Computed values

amorphous In3GaZn2O8 capped with amorphous Al2O3, Al atom (bonded to 4 O at 1.77 to 2.04 Å and 1 N at 2.00 Å; bonded to the added N; 0.3 Å into the amorphous In3GaZn2O8 from the interface) at an O vacancy with added NH (charge 0; 1.1 Å into the amorphous In3GaZn2O8 from the interface) in a stack
functional: PBEsol ΔSCF on HSE06 geometries
remark: atoms' shifts narrowly missed their lab check; one small model of the interface; the frozen core made Al's shifts 12% off in test molecules
Al 2p core-level shift relative to the same atom in the defect-free structure: -0.18 eV
initial-state component of the Al 2p CLS vs. the same atom in the defect-free cell: -0.11 eV
final-state relaxation contribution to the Al 2p BE shift vs. the same atom with no defect: -0.07 eV

gaseous BH2(CF3)⁻, doublet, anion of: (trifluoromethyl)borane
functional: ωB97X-D3(BJ)
charge on the B atom from Hirshfeld population analysis (HPA): -0.29 e
Hirshfeld atomic charge of each H: -0.13 e
net Hirshfeld charge on the CF3 ligand: -0.44 e
B Hirshfeld spin population: 0.69
integrated spin density on each H atom (Hirshfeld partitioning): 0.05
Hirshfeld spin population on the CF3 ligand: 0.20